DFT results

| Crystal | Symmetry | Theory | Work of adhesion at the interface with Cu(111) calculated with the r2SCAN functional [J/m^2] | Ratio of work of adhesion to work of cohesion for the interface with Cu(111) (DFT-r2SCAN) |
|---|---|---|---|---|
| intermetallic Sc6Os7Al16 | Fm-3m, cubic | r2SCAN | 2.03 | 0.647 |